DFT results

Compound; Space group; Case; Theory; Remark; ¹⁷⁷Hf principal hyperfine coupling constant (smallest in magnitude) [MHz]; ¹⁷⁷Hf principal hyperfine coupling constant (middle by magnitude) [MHz]; Principal component of A(¹⁷⁷Hf) with the largest absolute value [MHz]
monoclinic hafnium oxide; P2_1/c; H_{i}–N_{O} center, charge -1, spin 1/2, on the O site with 3 Hf at a mean 2.08 Å, about C1 symmetry, nucleus: Hf with 7 O at 2.06 to 2.24 Å, 3.38 Å from the atom with the most spin; DFT-HSE06; "hardly checked against measurements for such a metal; this charge is never the stable one; the orbital term is left out, and may be large; the isotropic part lacks core polarization"; 14.2; 16.6; 17.4
ordered Hf0.5Zr0.5O2; Pc; Cu_{Hf} defect, polar orthorhombic phase, Hf and Zr in alternate (001) planes, charge -1, spin 1, about C1 symmetry, nucleus: Hf with 7 O at 2.03 to 2.32 Å, 3.71 Å from the atom with the most spin; DFT-HSE06; "hardly checked against measurements for such a metal; the isotropic part lacks core polarization"; 1.04; 1.16; 2.84